According to r2SCAN, low-density amorphous InGaZnO4 (mass density 5.53 g/cm³) containing an H_i defect (mean over sites) (remark: a learned potential made the glass; not checked against measurements) has an E_a,min (single proton hop to another O, q = +1) of 0.67 eV.